DFT results

Within transition-state theory on rev-vdW-DF2//r2SCAN+rVV10 (no better than guessing on published processes), the initial uptake of MoCl5 after the inhibitor trimethoxy(propyl)silane (100 Pa; a full layer wherever it stays) on bare TiN(100) vs. amorphous SiO₂ (4.1 OH nm⁻²) (precursor at 10 Pa) (remark: this method missed its lab check on sticking probabilities; first steps on ideal surfaces, not a film's selectivity; one patch of a glass that a learned potential made; the slab has a lower form; this approach missed its lab check on selectivity; uptake on SiO2 may be too low; uptake on TiN(100) may be too high) is found to have a decades of uptake selectivity, TiN(100) over SiO₂, at 250 °C of 2.0, a decades of uptake selectivity, TiN(100) over SiO₂, at 400 °C of 2.5 and a decades of uptake selectivity, TiN(100) over SiO₂, at 550 °C of 2.8.